Simulation summary

Crystal & Space group & System & Theory & Remark & Result & measured \\
\hline
MgGeAs2 & I-42d & Ga substituting for Ge, 1 in 8 & r2SCAN & - & lattice constant a 5.936 Å; lattice constant c 11.20 Å; mean distance from the doped site to its 4 nearest neighbours 2.449 Å; change in volume per atom 0.094 % & - \\
ZnSr2O2I2 & - & N at the O position in a sheet, 1/8 substitution & r2SCAN & - & lattice constant a 4.126 Å; height between the outermost atoms 6.671 Å; mean distance from the doped site to its 2 nearest neighbours 2.023 Å; change in area per atom 0.016 % & - \\
RhMnHf2 & - & (110)-cut slab, approx. thickness 9 Å, Cu instead of the outermost Mn & HSE06 & - & work function 4.0 eV & - \\
tetragonal Al6Co5Rh & P4/mmm, #123 & Sn at the Al position (site 1 of 3), 1/24 substitution & LDA & doubtful: it includes the strain energy of another functional's geometry & substitution energy 2.0 eV & - \\
MoReS4 & Pc & sheet, 1 layer & optB88-vdW & - & density of states within about 0.2 eV of the Fermi level 0.599 states/eV per atom & - \\
triclinic Al2Ga6P7Sb & P1, #1 & Mg at the Al position (next to 2 P and 2 Sb), 1/4 substitution & BEEF-vdW & doubtful: it includes the strain energy of another functional's geometry & substitution energy 0.4 eV & - \\
trigonal Hg4Pb4Se7S & P3m1, #156 & - & PET-MAD-S 1.6 (machine-learned potential) & - & shear modulus (Hill average) 12.08 GPa; Young's modulus (Hill average) 32.83 GPa; elastic constant C11 60.04 GPa; elastic constant C12 28.97 GPa; elastic constant C13 27.94 GPa; elastic constant C33 59.70 GPa & - \\
cotunnite (lead chloride) & Pnma, #62 & (110)-oriented surface, 5.4 Å thick layer & HSEsol & - & theoretical smallest direct gap 4.664 eV & bulk PbCl2 (orthorhombic, Pnma): band gap 4.86 eV (5 K, from n=1 and n=2 excitons, assumed hydrogenic, exciton series) \\
tetragonal In2BeSiN4 & I-42m, #121 & - & r2SCAN & - & volume 12 Å³/atom & - \\
Sn5Ge8C & Cm & In substituting for Sn (site 5 of 5), 1 in 15 & r2SCAN & - & substitution energy 0.1 eV & - \\
trigonal ZnAg4Sr & P3m1, #156 & Ca at the Sr position, 1/9 substitution & HSE06 & - & density of states within about 0.4 eV of the Fermi level 0.349 states/eV per atom & - \\
pyrite-type PbO2 & Pa-3 & Cu substituting for Pb, 1 in 8 & HSE06 & - & theoretical gap between filled and empty levels 0.000 eV; net spin moment of the cell 1 μB; largest spin moment on one atom 0.884 μB & - \\